First-principles data

When Tl2CaCdF6 (No. 123) is calculated with DFT (r2SCAN), the F 2p orbital occupancy per atom is 5.7 and the band center ε_2p − E_VBM of occupied F states is -1.93 eV.
We ran DFT (r2SCAN) on Cu8As2P (No. 71) and found that its Cu 3d orbital occupancy per atom is 9.7, its DOS-weighted average of E − EF over occupied Cu 3d states is -3.43 eV, its As 4s orbital occupancy per atom is 1.8, its DOS-weighted average of E − EF over occupied As 4s states is -11.61 eV, its As 4p orbital occupancy per atom is 4.1 and its DOS-weighted average of E − EF over occupied As 4p states is -4.34 eV.
When Pt3In2As (No. 63) is calculated with DFT (r2SCAN), the Pt 5d orbital occupancy per atom is 8.9, the DOS-weighted average of E − EF over occupied Pt 5d states is -3.66 eV, the In 5s orbital occupancy per atom is 1.2, the DOS-weighted average of E − EF over occupied In 5s states is -6.01 eV, the In 5p orbital occupancy per atom is 1.9 and the DOS-weighted average of E − EF over occupied In 5p states is -3.97 eV.
We ran DFT (r2SCAN) on Fr2Li2SiO4 (No. 2) and found that its Si 3p orbital occupancy per atom is 0.9, its band center ε_3p − E_VBM of occupied Si states is -3.27 eV, its O 2p orbital occupancy per atom is 5.3 and its band center ε_2p − E_VBM of occupied O states is -1.77 eV.